DFT results

We ran DFT-HSE06 on Ge1 Nb1 O6 Sc1 (space group P42nm) and found that its energy of formation is -2.65 eV per atom.

When Hg2 S3 Se1 Zn2 (space group Pm) is calculated with SevenNet-l3i5 (machine-learned potential), the energy of formation is -0.45 eV per atom.